1. S-decorated O vacancy near the interface of amorphous Al2O3 on amorphous In3GaZn2O8, 0.4 angstroms inside the In3GaZn2O8 (amorphous) from interface 1: DFT-r2SCAN (remark: one site in one model; not checked against measurements) S binding energy at fixed charge state q = +1 (free-atom reference, positive = bound) 3.58 eV, S binding energy at fixed charge state q = 0 (free-atom reference, positive = bound) 4.27 eV
2. S-decorated O vacancy near the interface of amorphous Al2O3 on amorphous InGa3Zn2O8, 0.3 angstroms inside the InGa3Zn2O8 (amorphous) from interface 1: HISS (remark: one site in one model; not checked against measurements) S binding energy at fixed charge state q = 0 (free-atom reference, positive = bound) 3.54 eV, E_bind of S (isolated-atom reference, positive = stable against loss of the atom), E_F at the amorphous InGa3Zn2O8 CBM 3.54 eV
3. a Si dangling bond (backed by two Ge and one Si) with added S near the interface of HfO2/SiO2 on Si0.75Ge0.25(001) strained to Si, 0.6 Å into the Si0.75Ge0.25 from interface 4, the lower (001) face of Si0.75Ge0.25 against SiO2: HISS (remark: one site in one model; the site was built around H, so may be tight; a lower structure may be missing; the passivant also bonds to other atoms; not checked against measurements) S binding energy at fixed charge state q = +1 (free-atom reference, positive = bound) 3.28 eV, S binding energy at fixed charge state q = -1 (free-atom reference, positive = bound) 3.87 eV, S binding energy E_b (free-atom reference, E_F at the Si0.75Ge0.25 VBM, positive = bound) 3.06 eV, E_b vs. free S atom (E_F = E_v + E_g/2 in Si0.75Ge0.25, > 0 if bound) 3.65 eV, energy cost of removing the bound S as a free atom with E_F at the conduction band edge of Si0.75Ge0.25 3.87 eV
4. S-decorated O vacancy near the interface of amorphous Al2O3 on amorphous InGaZnO4, 0.4 angstroms inside the Al2O3 (amorphous) from interface 2: HISS (remark: one site in one model; includes a wider rearrangement of the stack; an unsure charge correction; a lower structure may be missing; its depth differs with its charge; not checked against measurements) energy released on binding a free S atom, with the Fermi level at the valence-band maximum of amorphous InGaZnO4 6.35 eV, sulfur binding energy (positive when bound, relative to the free atom) for a midgap Fermi level in amorphous InGaZnO4 2.80 eV
5. oxygen vacancy with incorporated sulfur near the interface of amorphous SiO2 on amorphous InGaZnO4, model 2, 1.3 angstroms inside the InGaZnO4 (amorphous) from interface 2: HISS (remark: one site in one model; a lower structure may be missing; includes a wider rearrangement of the stack; its depth differs with its charge; not checked against measurements) S binding energy at fixed charge state q = +2 (free-atom reference, positive = bound) 2.56 eV
6. an O vacancy with added S near the interface of amorphous HfO2 on amorphous In2O3, 2.0 Å into the amorphous HfO2 from interface 1: HISS (remark: one site in one model; a lower structure may be missing; not checked against measurements) energy released on binding a free S atom, with the Fermi level at the valence-band maximum of amorphous In2O3 7.55 eV, sulfur binding energy (positive when bound, relative to the free atom) for a midgap Fermi level in amorphous In2O3 4.59 eV